With transition-state theory on r²SCAN+rVV10, we obtain for the reaction O-H* + Al(iBu)3 → O-Al(iBu)2* + isobutane (Al(iBu)3 = triisobutylaluminium) at a full inhibitor layer of (dimethylamino)trimethylsilane (bound by SiMe3(NMe2) + H* → SiC3H9* + C2H7N; 0.7 per nm²) on SiOCH model surface of methylated a-SiO2 (2.8 Si-CH3/nm², 1.4 OH/nm²) (1.45 nm² supercell, gas pressure 10 Pa) (remark: not checked against measurements; one patch of a glass that a learned potential made; the slab may have a lower form; with estimated vibrations) a base-10 logarithm of the per-site net rate in s⁻¹ at 150 °C, assuming no competing reactions of -11.3, a base-10 logarithm of the per-site net rate in s⁻¹ at 250 °C, assuming no competing reactions of -9.9 and a base-10 logarithm of the per-site net rate in s⁻¹ at 350 °C, assuming no competing reactions of -8.9. With transition-state theory on optB88-vdW//r²SCAN+rVV10, we obtain for the reaction Ru(EtCp)2 → Ru(EtCp)* + EtCp* (Ru(EtCp)2 = bis(ethylcyclopentadienyl)ruthenium) at a full inhibitor layer of aniline (bound by aniline → C6H6N* + ½ H2; 3.3 per nm²) on bare Ru(10-10) (0.92 nm² cell, gas at 10 Pa) (remark: not checked against measurements; crowded by its periodic images; from a constrained structure, not a true saddle; its electronic state is in doubt; r2SCAN+rVV10's magnetism here may be an artefact; the final products' energy is unknown; the inhibitors move aside, over an unknown barrier; with estimated vibrations) a base-10 logarithm of the per-site net rate in s⁻¹ at 150 °C, assuming no competing reactions of -52.9, a base-10 logarithm of the per-site net rate in s⁻¹ at 250 °C, assuming no competing reactions of -42.8 and a base-10 logarithm of the per-site net rate in s⁻¹ at 350 °C, assuming no competing reactions of -36.0. With transition-state theory on r²SCAN+rVV10, we obtain for the reaction [C4H9S]* + MoO2Br2 → Br* + [C4H9S]MoO2Br at a full inhibitor layer of butanethiol (bound by BuSH → C4H9S* + ½ H2; 5.6 per nm²) on clean TiN (100) facet (1.78 nm² supercell, gas pressure 10 Pa) (remark: not checked against measurements; from a constrained structure, not a true saddle; other bonds change too; the reference layer relaxed to a lower form; the top may be a constrained point on the way into the layer; with estimated vibrations) a base-10 logarithm of the per-site net rate in s⁻¹ at 250 °C, assuming no competing reactions of -16.9, a base-10 logarithm of the per-site net rate in s⁻¹ at 400 °C, assuming no competing reactions of -13.5 and a base-10 logarithm of the per-site net rate in s⁻¹ at 550 °C, assuming no competing reactions of -11.3. Calculations on the reaction Hf(NMe2)4 → C8H23HfN4* + H* (by C-H scission, on the surface's metal atoms; Hf(NMe2)4 = tetrakis(dimethylamido)hafnium) at a full inhibitor layer of aniline (bound by aniline → C6H6N* + ½ H2; 3.9 per nm²) on molybdenum (110) surface with an ordered (2×1) oxygen adlayer in three-fold hollows at half-monolayer coverage (1.82 nm² supercell, gas pressure 10 Pa) with transition-state theory on rev-vdW-DF2//r²SCAN+rVV10 (remark: not checked against measurements; a product has no bond to the surface, and might desorb; assumes that the H is carried off; the inhibitors move aside, over an unknown barrier; with estimated vibrations) yield a base-10 logarithm of the per-site net rate in s⁻¹ at 150 °C, assuming no competing reactions of -20.1, a base-10 logarithm of the per-site net rate in s⁻¹ at 250 °C, assuming no competing reactions of -17.7 and a base-10 logarithm of the per-site net rate in s⁻¹ at 350 °C, assuming no competing reactions of -16.0.